First-principles data

[PBEsol] Mn_3 on the α-cristobalite SiO2(101) surface, surface F concentration 4.9 nm⁻², most stable configuration found, no reaction with the surface (remark: the same calculation in r2SCAN+rVV10 missed its lab check; rests on an intact structure that is metastable against reacting with the surface): energy to detach one atom as an isolated adatom = 2.16 eV
[RPBE] Ir_4/NH-TiN(111) (full NH layer on the next N sites), most stable configuration found, no reaction with the surface (remark: the same calculation in r2SCAN+rVV10 missed its lab check; a much lower form counts as reacted only by a slightly stretched bond; rests on an intact structure that is metastable against reacting with the surface; an idealized termination): energy to detach one atom as an isolated adatom = 2.05 eV
[r2SCAN+rVV10] Mg_6 on unpassivated Ge(100) p(2×2) (buckled-dimer reconstruction), most stable configuration found, no reaction with the surface (remark: this method missed its lab check; an atom lies within the surface; may include a change of the surface itself; a larger cell may hold a lower, longer shape; rests on an intact structure that is metastable against reacting with the surface; the flat form isn't level): energy to detach one atom as an isolated adatom = -0.09 eV